First-principles data

crystal & space group & functional & plasma frequency [eV] & rms Fermi velocity [×10⁵ m/s] & resistivity times mean free path [×10⁻¹⁶ Ω m²] & lowest plasma frequency [eV] & highest plasma frequency [eV] & resistivity times mean free path along best axis [×10⁻¹⁶ Ω m²] \\
\hline
orthorhombic Ag$_2$CoSc$_5$ & Pbam & DFT-r2SCAN & 2.15 & 2.11 & 24.4 & 1.68 & 2.72 & 16.1 \\
tetragonal Nb$_3$S & I$\bar{4}$2m & DFT-r2SCAN & 2.18 & 2.41 & 27.1 & 1.83 & 2.75 & 19.0 \\
rhombohedral Ir$_3$MnLa$_2$ & R$\bar{3}$m & DFT-r2SCAN & 2.94 & 3.14 & 19.7 & 2.80 & 3.20 & 17.9 \\
tetragonal InSr$_8$ & I4/mmm & DFT-r2SCAN & 2.31 & 3.57 & 35.5 & 2.30 & 2.33 & 33.5 \\